Q: What does r2SCAN+rVV10 give for Pca2₁ Hf0.5Zr0.5O2 ((111) film, +3% epitaxial strain, one Hf16Zr16O64 SQS supercell)?
A: The V per cation is 34.67 Å^3, the ⟨δ_polar⟩ of the anions from fluorite sites is 0.247 Å and the in-plane film stress, averaged over the two in-plane directions (tensile > 0) is 9.0 GPa.

Q: What does r2SCAN+rVV10 give for polar orthorhombic (Pca21) HfO2 ((011) film at -2% biaxial strain, uniform polarization reversal with the polar and spacer layers swapping roles)?
A: The transition-state volume per cation is 32.56 Å^3 and the calculated band gap (at the transition state) is 5.20 eV.

Q: What does r2SCAN+rVV10 give for silicon-doped Hf0.5Zr0.5O2, monoclinic P21/c polymorph, 6.25% cation-site doping (Hf15Zr15Si2O64 SQS supercell, one configuration, matched to the polar phase's (001) plane at +2% biaxial strain, own lowest-energy orientation)?
A: The V per cation is 34.81 Å^3 and the in-plane film stress, averaged over the two in-plane directions (tensile > 0) is 2.4 GPa.

Q: What does r2SCAN+rVV10 give for layered hexagonal phase of GaN with a lutetium cation fraction of 41.7%, constrained to stay flat (cell and ions relaxed to zero stress, single Ga28Lu20N48 SQS cell)?
A: The V per cation is 25.78 Å^3 and the c/a axial ratio is 1.308.

Task: estimate the r2SCAN+rVV10 result for layered hexagonal (held flat) AlN with Ca on 8.33% of the cation sites and Si on 8.33% of the cation sites (clamped to the wurtzite phase's (0001) plane at +2% biaxial strain, one quasi-random Al40Ca4Si4N48 cell).
Answer: V per cation 19.37 Å^3, c/a axial ratio 1.361 and in-plane film stress, averaged over the two in-plane directions (tensile > 0) -20.4 GPa

Q: What does r2SCAN+rVV10 give for Pca2₁ ZrO2 ((001) thin film under +3% biaxial strain)?
A: The V per cation is 35.39 Å^3, the ⟨δ_polar⟩ of the anions from fluorite sites is 0.243 Å and the in-plane film stress, averaged over the two in-plane directions (tensile > 0) is 11.0 GPa.

Task: estimate the r2SCAN+rVV10 result for polar orthorhombic (Pca21) ZrO2 with Gd on 3.12% of the cation sites and Ta on 3.12% of the cation sites (cell relaxed to zero stress, single Zr30GdTaO64 SQS, all units switched together through Pbcm, oxygen penetrating the cation planes) (remark: 4f levels left out).
Answer: transition-state volume per cation 33.17 Å^3 and calculated band gap (at the transition state) 4.23 eV

Q: What does r2SCAN+rVV10 give for the polar Pca2₁ phase of ZrO2 with 6.25 cat.% In and compensating vacancies on 1.56% of O sites ((111) film, 0% epitaxial strain, one Zr30In2O63 SQS supercell)?
A: The V per cation is 34.07 Å^3, the ⟨δ_polar⟩ of the anions from fluorite sites is 0.267 Å and the in-plane film stress, averaged over the two in-plane directions (tensile > 0) is 0.1 GPa.